Computed values

DD-PBE0 on HSE06 geometries gives the complex formed by P incorporated on the Si sublattice and Cl incorporated on the C sublattice (P_Si–Cl_C) in 4H-SiC (space group P6_3mc) (4H polytype, charge -1, spin 1/2, on the hexagonal site of C and the quasi-cubic site of Si, about C1 symmetry, nucleus: C with 4 Si at 1.88 to 1.90 Å, 4.42 Å from the atom with the most spin) an A_iso(¹³C) of 25.5 MHz, an axial component b of the carbon-13 hyperfine tensor (A∥ = a + 2b) of 1.47 MHz and a spin density integrated over the atom's Voronoi cell of 0.016 electrons.

r²SCAN on HSE06 geometries predicts that Al on C's site next to Be on C's site in C (space group Fd-3m) (charge 0, spin 1/2, about Cs symmetry, nucleus: C with 4 C at 1.53 to 1.54 Å, 2.41 Å from the atom with the most spin, mean of 2 alike) (remark: in a test radical the isotropic part was over 25% off the all-electron value) has an A_iso(¹³C) of 18.5 MHz and an axial component b of the carbon-13 hyperfine tensor (A∥ = a + 2b) of 4.92 MHz.